Pt (Fm-3m), under [100] uniaxial tensile stress; r²SCAN (remark: a lower, probably false magnetic state was set aside); distance between the Pt-Pt neighbours that the load stretches most (at 0% tensile strain): 2.786 Å; distance between the Pt-Pt neighbours that the load stretches most (at 1% tensile strain): 2.794 Å; distance between the Pt-Pt neighbours that the load stretches most (at 2.5% tensile strain): 2.807 Å; distance between the Pt-Pt neighbours that the load stretches most (at 5% tensile strain): 2.831 Å